compound  symmetry  method  r2SCAN-calculated gap in the absence of spin-orbit effects [eV]  measured
BaBiVO5  #2  r2SCAN  3.29  -
BaCu2Te2Se6  P-1  r2SCAN  0.13  -
Na2HPO3·5H2O  #31  r2SCAN  6.04  -
KTl3Br4  Cmmm  r2SCAN  2.57  -
NaH4F5  #88  r2SCAN  8.38  -
Cs2ZnTeS  #11  r2SCAN  2.09  -
Sc2(TeO3)3 (scandium tellurite)  #176  r2SCAN  4.26  -
Rb3YAc2S6  #12  r2SCAN  3.04  -
KTlIn2Cl4  #10  r2SCAN  2.12  -
SrCuAlS3  #11  r2SCAN  1.49  -
Sr2SeO5  I4mm  r2SCAN  2.56  -
Ba3As2P4O16  C2/c  r2SCAN  5.01  -
PbGe3S4  #6  r2SCAN  1.12  -
In5GaF8  #82  r2SCAN  2.62  -
KAuI2 (potassium diiodoaurate)  #166  r2SCAN  3.36  -
Bi3O4Cl  #123  r2SCAN  1.32  Bi3O4Cl (phase not stated): band gap 2.8 eV
Y2Sc4Te9  #165  r2SCAN  0.93  -
C4H8N10O6  #14  r2SCAN  3.28  -
CsRbPdBr4  #47  r2SCAN  1.58  -
Sr3CoScO6  #167  r2SCAN  2.41  -
C12H17NO4S  #4  r2SCAN  4.24  -
C15H15FN2OS  #9  r2SCAN  2.60  -
Ca3Ga2Cl8  #12  r2SCAN  4.44  -
HfTiCo2Bi2  #6  r2SCAN  1.05  -
Na4Ga3Si3O12Br sodalite  -  r2SCAN  4.81  -
LiCaIrH6  #216  r2SCAN  3.89  -
Ca2AlRhO5  Cmc21  r2SCAN  1.90  -
SrCa5O6  #12  r2SCAN  4.10  -
SnPO4  #14  r2SCAN  4.02  -
Rb2Na2ZrTe4  #21  r2SCAN  1.95  -
C16H16N2O10Zn  #1  r2SCAN  2.90  -
K2Tl(HF2)F4  #2  r2SCAN  3.63  -